cubic Cd₄Be₃Si₃O₁₂Se [No. 218]; DFT-r2SCAN; elastic stiffness C11: 171 GPa; elastic stiffness C12: 98.7 GPa; elastic stiffness C44: 49.9 GPa
monoclinic Ba₂(CN₂)Cl₂ [No. 12]; r2SCAN+rVV10; mean on-site interatomic force constant (IFC) for Ba: 89 N/m; mean on-site interatomic force constant (IFC) for C: 843 N/m; mean on-site interatomic force constant (IFC) for N: 463 N/m; mean on-site interatomic force constant (IFC) for Cl: 44 N/m
MnSiO₃ clinopyroxene; DFT-HSE06; optical permittivity ε_opt: 3.02; n: 1.74; Δn: 0.032; sub-bandgap reflectance: 0.073; αe: 5.53 Å³ per formula unit [experiment: MnSiO3 (rhodonite, P-1): refractive index = 1.733 (at 589 nm), size of the birefringence = 0.014 (natural gem material)]
trigonal BaFeRhO₆ [No. 149], absolute temperature 600 K; r2SCAN+U; median MFP of heat-carrying phonons: 7.2 nm; median heat-carrier speed: 2.7 km/s; median phonon lifetime (heat-carrying modes): 3.4 ps